Computed values

α-cristobalite SiO2(101) surface with 4.9 single silanol groups per nm², band of the Si-O stretch of OH bonded to Si (mixed with the motion of the slab's own bonds; the lower in wavenumber of 2 such; 2 modes per cell) at the reacting site after the step O-H* + SiMe3(NC4H8) → O-SiMe2(NC4H8)* + CH4, in-plane cell area of 1.6 nm² | r2SCAN+rVV10 (remark: such values missed their lab check in r2SCAN+rVV10; the product may have lower forms) | ω_harm (intensity-weighted mean): 911 1/cm | harmonic frequency of the deuterated isotopologue (D replacing H): 871 1/cm